Formula & Space group & Case & Functional & Remark & Result \\
\hline
contact between Al-terminated and Al$_{2}$-terminated (110) faces of theta-phase CuAl$_{2}$ with 3.3 chlorine atoms per square nanometer in between & - & stacking from bottom to top, close-packed rows parallel & r²SCAN & this method missed its lab check; an idealized interface; the parted faces rebuild; a lower structure may exist & lowest work of separation over all cuts 1.12 J/m^2 \\
amorphous In-Ga-Zn oxide (In:Ga:Zn = 4:1:1) & - & O atom (bonded to 3 In; 3.13 Å from the defect) at an O vacancy holding two H (charge 0; as two H on metals; the missing O was bonded to 3 In and 1 Ga; nearest metals In at 2.2 Å, In at 2.2 Å, In at 2.2 Å, Ga at 2.3 Å and In at 3.1 Å) & r²SCAN & not checked against measurements; a learned potential made the glass; with the core hole its sign may differ & O 1s BE shift (initial state only) vs. mean O BE of the defect-free film -0.41 eV; initial-state oxygen 1s core-electron binding energy minus that of the same atom without the defect 0.07 eV \\
wurtzite BeO & - & $\mathrm{Ni_{Be}}$ center & r2SCAN with HSE06 band edges & less sure for a partly filled d or f shell; the host's gap may be too narrow; this method missed its lab check & (+/0) defect level above the top of the valence band 2.45 eV; (+/0) defect level below the bottom of the conduction band 7.11 eV; (0/-) defect level above the top of the valence band 5.73 eV; (0/-) defect level below the bottom of the conduction band 3.84 eV; (-/2-) defect level above the top of the valence band 7.82 eV; (-/2-) defect level below the bottom of the conduction band 1.75 eV \\
Ti(0001)-supported Ta4 cluster & - & lowest-energy isomer identified, without surface reaction & GGA-PBEsol & the same calculation in r2SCAN+rVV10 missed its lab check; the program warned about an electronic state; the slab's magnetism may be an artefact & binding energy per atom relative to isolated adatoms (positive = bound) 1.08 eV; energy cost of splitting off one atom as an isolated adatom 1.14 eV; excess energy per atom relative to the bulk metal 0.99 eV; mean adsorption energy per atom relative to free atoms (positive = exothermic) 7.95 eV; reaction energy for dissociation into adsorbed fragments of 2 and 2 atoms 1.86 eV \\
180°-twisted HfSe$_{2}$ bilayer with AbC AcB stacking & - & P = 8 GPa along the layer normal, ABC notation starting at the bottom, uppercase for anion sites & HSE06 on r2SCAN+rVV10 geometries & not checked against measurements & computed band gap 1.23 eV \\
zinc-blende GaAs & F-43m & Si on Ga's site, in its lowest form at each charge & DD-r2SCAN & - & isotropic elastic dipole in charge state +1 with the Fermi level at the VBM (positive for lattice expansion) -0.9 eV \\
non-crystalline In–Ga–Zn oxide with [In]:[Ga]:[Zn] = 3:1:2 & - & In atom (bonded to 4 O at 1.99 to 2.17 Å), undefected host, quenched structure no. 4 & r2SCAN with semicore states & such values missed their lab check, which had only other elements; a learned potential made the glass & quadrupole coupling constant C_Q of ¹¹⁵In -385 MHz \\
non-crystalline In-Zn oxide of metal composition In:Zn = 1:5 & - & O atom (bonded to 4 Zn; 3.61 Å from the defect) at interstitial H (charge +1; as a hydroxyl; nearest metals Zn at 2.4 Å, Zn at 2.4 Å, Zn at 2.4 Å, Zn at 2.5 Å and Zn at 2.5 Å) & LAK on r2SCAN geometries & such values missed their lab check; a learned potential made the glass & ¹⁷O quadrupole coupling C_Q (eQV_zz/h) -2.42 MHz \\
SiH3OH adsorbed on Si-terminated Mo3Si(110) & - & - & rev-vdW-DF2 & this method missed its lab check & binding energy to the surface (negative if bound) -1.57 eV; formation energy taking H$_{2}$O(g), SiH$_{4}$(g) and H$_{2}$(g) as reference states -2.21 eV \\
HBr on Ir(111) precovered with 0.25 ML O in fcc sites, (2×2) cell & - & molecularly adsorbed at 0.98 per nm² & RPBE & at best metastable, as a reacted form is lower in r2SCAN+rVV10 & shortest Br(adsorbate)-Ir(surface) bond length 2.85 angstrom \\
am-SiO$_{2}$ with a surface OH concentration of 4.1 per nm² & - & C atom (in C4H11OSi; bonded to 2 H, O and C) of the adsorbed product of the step O-H* + SiMe3(OEt) → O-SiMe2(OEt)* + CH4, adsorbed at an areal density of 0.69/nm² & HSE06 ΔSCF on r2SCAN+rVV10 geometries & its lab check passed, but had no case like this; one small patch, and a learned potential made the glass; the surface is metastable, as it has a lower form; the product may have lower forms & C 1s binding energy (referenced to the vacuum level of the adsorbate-free surface, calibrated to one measured line) 292.10 eV \\
(111) surface of cubic bixbyite In$_{2}$O$_{3}$, initially clean, after substitution of 2 F for each of 3.4 O atoms per nm² & - & reaction O(surface) + 2 HF(g) → 2 F(surface) + H2O(g), in-plane supercell area: 1.78 nm2 & RPBE//r2SCAN+rVV10 & not checked against measurements; a rebuilt layer, which a real surface needn't reach & mean reaction energy between zero coverage and this coverage -1.26 eV; ΔE$_{r}$ averaged over the coverage interval starting at 1.7 nm⁻² and ending at this coverage -0.82 eV \\
Mg-doped tetragonal (P42/nmc) HfO$_{2}$ with Mg on 6.25% of cation sites and compensating vacancies on 3.12% of O sites & - & polar-phase (111) in-plane lattice, ε$_{∥}$ = +2%, this phase in its lowest-energy epitaxial orientation, single quasirandom Hf$_{30}$Mg$_{2}$O$_{62}$ supercell & r2SCAN+rVV10 & this method missed its lab check; the tetragonal cell is distorted, and is tetragonal only on average & average clamped static dielectric constant 27.0; clamped static out-of-plane κ for a fourfold axis about 55° to the film normal 22.7; lowest principal static dielectric constant at constant strain 19.2; middle principal static relative permittivity at fixed strain 28.3; largest principal static ε$_{r}$ at constant strain 33.6 \\
amorphous InGaZnO$_{4}$ & - & O atom (bonded to 1 In, 1 Ga and 1 Zn; 3.84 Å from the defect) at interstitial H (charge +1; as a hydroxyl; nearest metals Zn at 2.3 Å, Zn at 2.3 Å, Zn at 2.6 Å, Zn at 2.6 Å and In at 2.8 Å) & r²SCAN & not checked against measurements; a learned potential made the glass; without the cell's charged background, about 0.2 eV higher per unit of positive charge; with the core hole its sign may differ & O 1s BE shift (initial state only) vs. mean O BE of the defect-free film -0.47 eV; initial-state oxygen 1s core-electron binding energy minus that of the same atom without the defect 0.02 eV \\
the gas-phase dissociative electron attachment e⁻ + SiClBr2 → SiBr2⁻ + Cl & - & - & PBE0-D3(BJ)//ωB97X-D3(BJ) & not checked against measurements & thermochemical threshold E$_{th}$(0 K) 1.46 eV \\
Li interstitial in a-SnO$_{2}$ & - & Fermi energy at midgap & DD-PBE0 on r2SCAN geometries & not checked against measurements; a learned potential made the glass & minimum-energy charge state q 1 e \\